Calculated properties

Compound  System  Functional  Remark  Common logarithm of the net per-site reaction rate in s⁻¹ at 250 °C, competition from other reactions ignored  Common logarithm of the net per-site reaction rate in s⁻¹ at 400 °C, competition from other reactions ignored  Common logarithm of the net per-site reaction rate in s⁻¹ at 550 °C, competition from other reactions ignored
a-SiO2 with a surface OH coverage of 4.1 per nm²  reaction [C2H5O]* + MoOCl4 → Cl* + [C2H5O]MoOCl3 at a full inhibitor layer of ethanol (bound by EtOH + OH* → C2H5O* + H2O; 3.4 per nm²), less one molecule per cell,, at a gas pressure of 10 Pa, in a 1.45 nm² simulation cell  transition-state theory on HSE06-D3(BJ)//r²SCAN+rVV10  not checked against measurements; one patch of a glass that a learned potential made; the slab has a lower form; with estimated vibrations  -4.9  -4.1  -3.5